DFT results

At the PBEsol level, the (100) surface of PtNiGeSi (Pmn21) (3.6 Å film) shows a DOS(E_F) of 0.743 states/eV per atom.

According to PBE, a neutral oxygen-site vacancy in lithium oxide (Li2O) (R-3m) (O-rich chemical potentials, 24 atoms per supercell, biaxial ε_∥ = +1.6% in (111)) (remark: doubtful: it includes the strain energy of another functional's geometry) has a formation energy E_f of 6.62 eV.

According to SevenNet-0 (machine-learned potential), gallium tantalate (GaTaO4) (Cmc2_1) has a formation energy per atom of -2.30 eV per atom.

According to PET-MAD-S 1.6 (machine-learned potential), a (010)-oriented C1 N2 Nb1 Ta2 surface (Amm2) (d_slab = 18.5 Å) has a surface energy σ of 3.14 J/m^2.